Computed values

1. diamond cubic elemental silicon (Fd-3m, No. 227), Al at a substitutional site next to Zn at a substitutional site, charge 0, spin 1/2, about Cs symmetry, nucleus: Si with 4 Si at 2.35 to 2.36 Å, 2.35 Å from the atom with the most spin, mean of 2 alike: DD-PBE0 on HSE06 geometries (remark: the cell is far too small for this state) Voronoi atomic spin population ρ 0.024 electrons
2. alpha-aluminum(III) oxide (R-3c, No. 167), H interstitial defect next to an O self-interstitial, charge 0, spin 1/2, about C1 symmetry, nucleus: Al with 6 O at 1.84 to 2.06 Å, 1.89 Å from the atom with the most spin: r2SCAN on HSE06 geometries (remark: this charge is never the stable one) Voronoi atomic spin population ρ -0.005 electrons
3. InGaZnO4 (indium gallium zinc oxide) (P2/m, No. 10), Ga-site Cr, Ga and Zn ordered in rows, charge +2, spin 1/2, about Cs symmetry, nucleus: Cr with 5 O at 1.63 to 2.15 Å, part of the defect and with the most spin: PBEsol on HSE06 geometries Voronoi atomic spin population ρ 0.914 electrons
4. zinc-blende Si0.5Ge0.5, Fe interstitial defect, an ordered alloy, charge 0, spin 1, about Td symmetry, nucleus: Fe with 4 Si at 2.41 to 2.42 Å and 6 Ge at 2.80 to 2.81 Å, part of the defect and with the most spin: PBEsol on HSE06 geometries Voronoi atomic spin population ρ 1.956 electrons
5. anatase TiO2 (I41/amd), Cu on Ti's site, charge 0, spin 3/2, about C2v symmetry, nucleus: Cu with 6 O at 1.96 to 2.02 Å, part of the defect and with the most spin: PBEsol on HSE06 geometries (remark: a lower, rearranged state exists) Voronoi atomic spin population ρ 0.927 electrons
6. monoclinic hafnium(IV) oxide, Hf-site Cr, charge 0, spin 1, about C1 symmetry, nucleus: Hf with 7 O at 2.03 to 2.24 Å, 3.09 Å from the atom with the most spin: DD-PBE0 on HSE06 geometries Voronoi atomic spin population ρ 0.004 electrons
7. β-trisilicon tetranitride, Si-site C, charge +1, spin 1/2, about Cs symmetry, nucleus: Si with 4 N at 1.73 Å, 1.73 Å from the atom with the most spin: HSE06 Voronoi atomic spin population ρ 0.007 electrons, integrated s spin density inside the atomic PAW sphere -0.004 electrons, site-projected net spin of p character (PAW sphere) -0.007 electrons, d-projected spin magnetization within the atom's PAW sphere 0.009 electrons
8. 4H-carborundum, Si-site Ni, 4H polytype, charge -2, spin 1, on the hexagonal site of Si, about C3v symmetry, nucleus: Ni with 4 C at 2.01 to 2.03 Å, part of the defect and with the most spin: DD-PBE0 on HSE06 geometries Voronoi atomic spin population ρ 1.413 electrons
9. wurtzite GaN (P63mc), vacancy of Ga next to a vacancy of N, charge +3, spin 3/2, about Cs symmetry, nucleus: Ga with 4 N at 1.94 to 1.95 Å, 3.51 Å from the atom with the most spin, mean of 2 alike: PBEsol on HSE06 geometries (remark: a state with opposed spins is lower; the ground state is unsure) Voronoi atomic spin population ρ -0.001 electrons
10. zinc-blende gallium monophosphide (F-43m, No. 216), gallium–phosphorus divacancy, charge +1, spin 1/2, about Cs symmetry, nucleus: Ga with 4 P at 2.34 to 2.41 Å, 5.77 Å from the atom with the most spin, mean of 2 alike: PBEsol on HSE06 geometries Voronoi atomic spin population ρ 0.017 electrons
11. alpha-quartz silicon(IV) oxide, Si-site Au, charge 0, spin 1/2, about C1 symmetry, nucleus: O with 1 Si at 1.65 Å and 1 Au at 1.88 Å, with the most spin: r2SCAN on HSE06 geometries Voronoi atomic spin population ρ 0.306 electrons
12. bixbyite yttrium sesquioxide, vacancy on the Y sublattice, charge +1, spin 1, on the Y site with 6 O at a mean 2.28 Å, about C1 symmetry, nucleus: Y with 6 O at 2.17 to 2.40 Å, 2.4 Å from the atom with the most spin: DD-PBE0 on HSE06 geometries (remark: the state is in doubt) Voronoi atomic spin population ρ -0.004 electrons
13. zircon-type hafnium(IV) silicate, Si on the Hf site, charge +2, spin 1, about C1 symmetry, nucleus: Si with 4 O at 1.57 to 1.67 Å, 3.29 Å from the atom with the most spin: r2SCAN on HSE06 geometries (remark: a lower, rearranged state exists) Voronoi atomic spin population ρ -0.017 electrons
14. ordered Hf0.5Zr0.5O2 (Pc, No. 7), Hf-site Al, polar orthorhombic phase, Hf and Zr in alternate (001) planes, charge 0, spin 1/2, about C1 symmetry, nucleus: Hf with 7 O at 2.04 to 2.27 Å, 3.73 Å from the atom with the most spin: HSE06 (remark: a lower, rearranged state exists) Voronoi atomic spin population ρ -0.001 electrons, d-projected spin magnetization within the atom's PAW sphere -0.001 electrons
15. zinc-blende gallium monoarsenide, As self-interstitial, charge 0, spin 1/2, about Cs symmetry, nucleus: Ga with 5 As at 2.44 to 2.72 Å, 2.72 Å from the atom with the most spin, mean of 2 alike: PBEsol on HSE06 geometries Voronoi atomic spin population ρ 0.022 electrons
16. wurtzite zinc monoxide (P6_3mc, No. 186), Zn-site Au, charge +2, spin 1/2, about Cs symmetry, nucleus: Au with 5 O at 2.01 to 2.31 Å, part of the defect, 2.31 Å from the atom with the most spin: DD-PBE0 on HSE06 geometries Voronoi atomic spin population ρ 0.211 electrons
17. zinc-blende indium monophosphide, P-site O, charge 0, spin 1/2, about Td symmetry, nucleus: In with 4 P at 2.56 to 2.58 Å, 6.38 Å from the atom with the most spin, mean of 12 alike: PBEsol on HSE06 geometries Voronoi atomic spin population ρ 0.008 electrons